* amorphous In-Ga-Zn oxide (In:Ga:Zn = 2:1:1), In atom (bonded to 5 O at 2.07 to 2.18 Å), defect-free, quenched sample 2: LAK on r2SCAN geometries (remark: such values missed their lab check, which had only other elements; a learned potential made the glass) QCC C_Q for In-115 134 MHz
* InGaZnO4 (P2/m), Li on Zn's site next to Zn on Ga's site, with its cations ordered, in its lowest form at each charge: HSEsol (remark: the supercell may bias an open shell's anisotropy; not checked against measurements) biaxial strain coefficient of the formation energy ((001) plane, tensile strain positive) in charge state +1, Fermi energy at the valence-band maximum 9 meV/%, first derivative of the defect formation energy with respect to tensile strain, [100] uniaxial stress, q = +1, Fermi level pinned at the top of the valence band 0 meV/%
* tetragonal (P42/nmc) HfO2 with uncompensated vacancies on 3.12% of the O sites, clamped to the polar phase's (111) plane at -2% biaxial strain, in its own lowest orientation, Hf32O62 cell: r2SCAN+rVV10 (remark: the tetragonal cell is distorted, and is tetragonal only on average) effective coordination number of Hf 6.1, average bond length l$_{av}$ of Hf 2.120 angstrom, effective coordination number of O 3.2, average bond length l$_{av}$ of O 2.123 angstrom
* oxygen vacancy near the a-Al$_{2}$O$_{3}$/a-In$_{3}$GaZn$_{2}$O$_{8}$ interface, 2.2 Å into the amorphous Al2O3 from interface 1, total charge +2, reaction: H in the O vacancy + H on a nearby anion → the vacancy + H2: DFT-r2SCAN (remark: one path at one site in one model; the reactants have a lower arrangement; not checked against measurements) forward energy barrier 0.82 eV, reaction energy ΔE$_{r}$ (E$_{FS}$ − E$_{IS}$) 0.68 eV
* amorphous phase of In-Ga-Zn-O with 3:1:2 cation stoichiometry, O atom (bonded to 4 In; to 4 In and 1 Zn without the defect; 2.82 Å from the defect) at an O vacancy holding one H (charge +1; as H on metal; the missing O was bonded to 2 In, 1 Ga and 1 Zn; nearest metals Zn at 2.0 Å, In at 2.1 Å, Ga at 2.3 Å, In at 2.5 Å and Zn at 3.2 Å): LAK on r2SCAN geometries (remark: such values missed their lab check; a learned potential made the glass) ¹⁷O quadrupolar coupling constant C_Q -2.27 MHz
* aqueous [Fe(HP2O7)(OH)(H2O)3]⁻, octahedral, sextet, ligand bound by 2 phosphoryl O, protonated at phosphoryl O; ligand, in any protonation state: pyrophosphate: ωB97M-V/SMD//B3LYP-D4 with no outer waters IAO partial charge of Fe 1.89 e, HP$_{2}$O$_{7}$ ligand charge (IAO) -2.48 e, IAO charge per coordinated H2O (avg.) 0.07 e, intrinsic atomic orbital (IAO) charge of the hydroxo ligand -0.63 e, IAO partial charge of the most positively charged hydrogen atom 0.438 e, integrated spin density on Fe 4.30
* A-type lanthanum oxide, Ru incorporated on the La sublattice ($\mathrm{Ru_{La}}$): r2SCAN with HSE06 band edges (remark: less sure for a partly filled d or f shell; r2SCAN misplaces the host's 4f levels; the host's gap may be too narrow) triple donor level (3+/2+) above E$_{v}$ 0.87 eV, triple donor level (3+/2+) below E$_{c}$ 4.41 eV, transition level (2+/0) above E$_{v}$ 2.20 eV, transition level (2+/0) below E$_{c}$ 3.08 eV, acceptor level (0/-) above E$_{v}$ 3.14 eV, acceptor level (0/-) below E$_{c}$ 2.14 eV
* α-beryllium oxide, B incorporated on the Be sublattice ($\mathrm{B_{Be}}$), defects of charge +1 at 1 × 10²⁰ cm⁻³, no scattering by free electrons or holes: HSE06 (partly with r2SCAN force constants) + T-matrix and Boltzmann transport (remark: the same calculation in r2SCAN missed its lab check on dopants that give free carriers; the defect's scattering is probably a little low) 300 K lattice thermal conductivity k$_{⊥c}$ 277 W/m·K, κ$_{L}$ ∥ c at 300 K 271 W/m·K
* splitting of chemisorbed Co(NO) into a cobalt adatom and adsorbed NO on Co(0001): harmonic transition-state theory on optB88-vdW//rev-vdW-DF2 (remark: the same calculation in rev-vdW-DF2 missed its lab check on barriers; a ligand is bound by another atom than usual) base-10 logarithm of the forward reaction rate constant in s⁻¹ at 200 °C 10.8, base-10 logarithm of the forward reaction rate constant in s⁻¹ at 300 °C 11.2, base-10 logarithm of the forward reaction rate constant in s⁻¹ at 400 °C 11.4
* Si$_{0.5}$Ge$_{0.5}$(001)/SiO$_{2}$ interface with Si$_{0.5}$Ge$_{0.5}$ pseudomorphically strained to Si, Si dangling bond (backed by two Si and one Ge, a model of the Pb1 centre) near the interface, 1.0 Å into the Si0.5Ge0.5 from interface 1, total charge +1, reaction: Si-H → bare Si + H in a nearby bond: r2SCAN + transition-state theory with a kT/h prefactor (remark: one path at one site in one model; the same calculation in HSE06 missed its lab check) base-10 logarithm of the reverse rate constant (s⁻¹) including zero-point energy at 125 °C 6.1, base-10 logarithm of the reverse rate constant (s⁻¹) including zero-point energy at 400 °C 9.1
* layered hexagonal (held flat) ZnO with Cd on 33.3% of the cation sites, stress-free, one quasi-random Zn32Cd16O48 cell: HSE06 on r2SCAN+rVV10 geometries (remark: not checked against measurements) highest occupied level relative to that of the wurtzite phase, aligned at the anions -0.04 eV, CBM relative to wurtzite CBM (aligned at the anions) 0.03 eV
* Cu$_{2}$O(100) with 5.6 bridging OH per 100 Å² (model for the native oxide on copper), reaction O-H* + Hf(NMe2)4 → O-Hf(NMe2)3* + HNMe2 (Hf(NMe2)4 = tetrakis(dimethylamido)hafnium) at a full inhibitor layer of aniline (bound by aniline + OH* → C6H6N* + H2O; 4.2 per nm²), less one molecule per cell,, 10 Pa gas pressure, 1.43 nm² cell: transition-state theory on HSE06-D3(BJ)//r2SCAN+rVV10 (remark: not checked against measurements; with estimated vibrations) activation energy for reaction out of the adsorbed state from the Arrhenius equation at 250 °C 1.68 eV, lg(k/s⁻¹) for the reaction starting from the adsorbed state, 250 °C -7.4, lg(k$_{rev}$/s⁻¹), T = 250 °C 8.0, log10 of the reaction probability at 250 °C -17.9
* amorphous Al$_{2}$O$_{3}$ with 7.2×10¹⁴ OH/cm², reaction Hf(NO3)4 → Hf(NO3)3* + NO3*, 10 Pa gas pressure, 1.11 nm² cell: transition-state theory on HSE06-D3(BJ)//r2SCAN+rVV10 (remark: r2SCAN+rVV10 missed its lab check on sticking probabilities; a lower path may exist; includes a surface proton's move; one patch of a glass that a learned potential made; other bonds change too; the slab has a lower form; with estimated vibrations) lg(k/s⁻¹) for the reaction starting from the adsorbed state, 250 °C -4.0
* amorphous TiO$_{2}$ with 4.1×10¹⁴ OH/cm², reaction O-H* + HfI4 → O-HfI3* + HI, 10 Pa gas pressure, 1.46 nm² cell: transition-state theory on rev-vdW-DF2//r2SCAN+rVV10 (remark: this method missed its lab check on sticking probabilities; one patch of a glass that a learned potential made) activation energy for reaction out of the adsorbed state from the Arrhenius equation at 250 °C 0.40 eV, lg(k/s⁻¹) for the reaction starting from the adsorbed state, 250 °C 9.0, lg(k$_{rev}$/s⁻¹), T = 250 °C 10.8, log10 of the reaction probability at 250 °C 0.0
* the reaction Ru(CH2CHCHCH2)(CO)3(g) + 2 H2(g) → Ru(s) + 3/2 C2H4(g) + 3 CO(g) + CH4(g): RPBE//rev-vdW-DF2 (remark: this method missed its lab check, putting depositions too far uphill) ΔE$_{rxn}$ (electronic) 1.01 eV, Gibbs reaction energy at 200 °C, all gases at 1 bar each -0.85 eV, Gibbs reaction energy at 300 °C, all gases at 1 bar each -1.26 eV, Gibbs reaction energy at 400 °C, all gases at 1 bar each -1.65 eV
* ZrO$_{2}$ (zirconia) (P4$_{2}$/nmc), As incorporated on the Zr sublattice ($\mathrm{As_{Zr}}$), Δμ$_{i}$ = 0 for all elements, relative to the elemental phases: r2SCAN with HSE06 band edges (remark: not checked against measurements) formation energy ΔE$_{f}$ with the Fermi level at the center of the bandgap 7.84 eV, lowest-formation-energy charge state at midgap 1 e